Computed values

OSTa (Pmn2<sub>1</sub>); DFT-PBEsol; enthalpy of formation: -1.68 eV per atom
AlBN<sub>2</sub> (P-4m2), (110) in-plane biaxial strain of +1%; WC; calculated E<sub>g</sub> (direct): 2.970 eV
BaSrTi<sub>2</sub>O<sub>6</sub> (BST 50/50) (Cm); DFT-PBEsol; enthalpy of formation: -3.25 eV per atom
AgF2 (Fm-3m); PBE+D3(BJ); enthalpy of formation: -0.93 eV per atom; vs expt.: AgF2 (Pbca): formation enthalpy -360 kJ/mol (298 K)